{"formula": "monoclinic Rb2NaUCl6", "sg": "P2_1/c, No. 14", "xc": "HSE06 hybrid DFT", "highest U on-site moment magnitude within atom-centered spheres [μ_B]": 2.71}
{"formula": "monoclinic RbPbVBr6", "sg": "C2, No. 5", "xc": "HSE06 hybrid DFT", "highest V on-site moment magnitude within atom-centered spheres [μ_B]": 1.85}
{"formula": "rhombohedral Mn2(SO4)3", "sg": "R-3, No. 148", "xc": "HSE06 hybrid DFT", "highest Mn on-site moment magnitude within atom-centered spheres [μ_B]": 4.27}
{"formula": "KRhH2Cl8", "sg": "P-1", "xc": "HSE06 hybrid DFT", "highest Rh on-site moment magnitude within atom-centered spheres [μ_B]": 0.96, "highest Cl on-site moment magnitude within atom-centered spheres [μ_B]": 0.13}
{"formula": "Ac2NiOsO8", "sg": "P-1", "xc": "HSE06 hybrid DFT", "highest Ni on-site moment magnitude within atom-centered spheres [μ_B]": 1.55}
{"formula": "monoclinic NaV2Cl6", "sg": "C2/m, No. 12", "xc": "HSE06 hybrid DFT", "highest V on-site moment magnitude within atom-centered spheres [μ_B]": 2.42}
{"formula": "tetragonal Rb2MoOCl5", "sg": "I4mm, No. 107", "xc": "HSE06 hybrid DFT", "highest Mo on-site moment magnitude within atom-centered spheres [μ_B]": 0.41}
{"formula": "C10H10Cl4CuN2S", "sg": "P-1", "xc": "HSE06 hybrid DFT", "highest Cu on-site moment magnitude within atom-centered spheres [μ_B]": 0.65}
{"formula": "NaCuPd2F8", "sg": "P-1", "xc": "HSE06 hybrid DFT", "highest Cu on-site moment magnitude within atom-centered spheres [μ_B]": 0.83, "highest Pd on-site moment magnitude within atom-centered spheres [μ_B]": 0.30}
{"formula": "MgMn2(PO4)2", "sg": "Amm2", "xc": "HSE06 hybrid DFT", "highest Mn on-site moment magnitude within atom-centered spheres [μ_B]": 4.18}
{"formula": "SrCr2F6", "sg": "C2/m", "xc": "HSE06 hybrid DFT", "highest Cr on-site moment magnitude within atom-centered spheres [μ_B]": 3.10}
{"formula": "monoclinic LaTaN3", "sg": "C2/m, No. 12", "xc": "HSE06 hybrid DFT", "highest N on-site moment magnitude within atom-centered spheres [μ_B]": 0.14}
{"formula": "monoclinic CsCoBr3", "sg": "C2/m, No. 12", "xc": "HSE06 hybrid DFT", "highest Co on-site moment magnitude within atom-centered spheres [μ_B]": 2.58}
{"formula": "monoclinic NaNi2(SeO4)2(OH)·H2O", "sg": "Cm, No. 8", "xc": "HSE06 hybrid DFT", "highest Ni on-site moment magnitude within atom-centered spheres [μ_B]": 1.72}
{"formula": "K3Be2F8", "sg": "R-3m", "xc": "HSE06 hybrid DFT", "highest F on-site moment magnitude within atom-centered spheres [μ_B]": 0.17}
{"formula": "monoclinic CoSbO2I", "sg": "P2_1/m, No. 11", "xc": "HSE06 hybrid DFT", "highest Co on-site moment magnitude within atom-centered spheres [μ_B]": 2.55}